Within HSE06 hybrid DFT, Rb2TeO2F4 (110) (C2/m) (film thickness 15.6 Å) is found to have an ionization energy of 6.91 eV. Within PBEsol+D3(BJ), KO (110) (Cmce) (film thickness 4.8 Å) is found to have an ionization energy of 2.10 eV.